Simulation summary

Within RPBE ΔSCF on r²SCAN+rVV10 geometries, a surface Ir atom (bonded to 9 Ir, and to I of the adsorbate; 1.2 Å below the adsorbate-free surface's top heavy atom; one of 3 alike) beside intact adsorbed HfI4 on p(2×2)-O/Ir(111) (0.25 ML, fcc hollow) (coverage 0.98 per nm²) (remark: its lab check passed, but had no case like this; partly dissociated, with a bond stretched by over 18%; at best metastable, as a reacted form is lower; a bond of the surface opens) is found to have a core-level Ir 4f7/2 binding energy (from the Fermi level, calibrated to one measured line) of 60.37 eV and a core-level Ir 4f7/2 binding-energy shift (relative to the substrate's own line) of -0.44 eV. Within unimolecular rate theory on CCSD(T)//PBE0-D3(BJ), gaseous Al(C2H5)F2 (10 Pa in 100 Pa of N2) (remark: the same calculation in ωB97M-V missed its lab check on main-group rates) is found to have a log10 of the total one-step unimolecular decomposition rate in s⁻¹ (100 °C) of -11.8, a log10 of the total one-step unimolecular decomposition rate in s⁻¹ (200 °C) of -6.6, a log10 of the total one-step unimolecular decomposition rate in s⁻¹ (300 °C) of -3.3, a log10 of the total one-step unimolecular decomposition rate in s⁻¹ (400 °C) of -0.9 and a temperature at which the total one-step unimolecular decomposition rate reaches 0.01 s⁻¹ of 350 °C. Within PBEsol ΔSCF on r²SCAN+rVV10 geometries, a C atom (bonded to H and 3 F) of intact adsorbed CHF3 on clean C54-TiSi₂(001) slab (coverage 0.64 per nm²) (remark: not checked against measurements; the thin slab distorts; the surface is metastable, as it has a lower form) is found to have a core-level C 1s binding-energy shift (relative to C bonded to H and 3 F in gaseous CHF3, after adding the adsorbate-free surface's work function) of -2.72 eV. Within rev-vdW-DF2, the reaction AlH2(acac)* → AlH(acac)* + H* on Ni(111) (acac: acetylacetonate) (remark: this method missed its lab check) is found to have an energy of the transition state relative to the gas-phase reactant of -2.15 eV. one Ga adatom on unpassivated Si(100) with buckled Si–Si dimers in a p(2×2) arrangement was studied in r²SCAN+rVV10 (remark: this method missed its lab check on barriers; may depend on the cell and k-mesh), where its hopping diffusion barrier in the easiest direction equals 0.433 eV and its hopping diffusion barrier in the second easiest direction equals 0.525 eV. Within r²SCAN+rVV10, N₂ adsorbed on α-cristobalite SiO₂(101) with 4.9 × 10¹⁴ single silanols per cm² (coverage 0.61 per nm², intact) (remark: this method missed its lab check) is found to have an adsorption energy (negative if bound) of -0.17 eV. the reaction Ru(hfac)* + O* → Ru* + CF3C(O)2CHC(CF3)O* on Ru(0001) (hfac: hexafluoroacetylacetonate) was studied in rev-vdW-DF2 (remark: this method puts whole depositions too far uphill), where its reaction energy (each species adsorbed separately) equals 1.07 eV. A Ga atom (bonded to 5 O at 1.80 to 2.19 Å) in non-crystalline InGaZnO₄ formed by cooling at 3 kelvin per picosecond (defect-free, quenched sample 7) was studied in r2SCAN (remark: such values missed their lab check; a learned potential made the glass), where its quadrupole coupling C_Q of ⁷¹Ga equals 19.8 MHz and its field-gradient asymmetry η equals 0.75. the InCl + OH dissociation channel of the isolated InCl(OH) molecule was studied in CCSD(T)//ωB97X-D3(BJ) (remark: not checked against measurements), where its bond dissociation energy at 0 K equals 1.59 eV. Within optB88-vdW//rev-vdW-DF2, the reaction AlH2(N(CH3)3)* → AlH(N(CH3)3)* + H* on Al-terminated θ-CuAl2(001) (remark: the same calculation in rev-vdW-DF2 missed its lab check; the surface itself rearranges) is found to have an activation barrier from the adsorbed reactant of 0.44 eV. A Zn atom (neighbours O at 1.94, 1.97 and 2.00 Å; H at 1.63 Å; nearest metal Zn at 2.83 Å; 1.63 Å from the defect) at interstitial H (charge -1; as H on metal; nearest metals Zn at 1.6 Å, In at 2.1 Å, Zn at 2.6 Å, Zn at 2.7 Å and Zn at 3.1 Å) in amorphous In-Ga-Zn oxide (In:Ga:Zn = 3:1:2) was studied in HSE06 ΔSCF on r²SCAN geometries (remark: not checked against measurements; a learned potential made the glass; usually not the lowest form at this charge; without the cell's charged background, about 0.2 eV higher per unit of positive charge), where its core-level Zn 2p binding-energy shift (relative to its element's mean in the defect-free film) equals -0.16 eV. Within B2GP-PLYP-D3(BJ)//ωB97X-D3(BJ), the formation of the C₆H₆⁺/W(CO)₂⁻ ion pair in electron collisions with free W(C₆H₆)(CO)₂ molecules (remark: not checked against measurements) is found to have a thermochemical threshold energy at 0 K of 11.36 eV.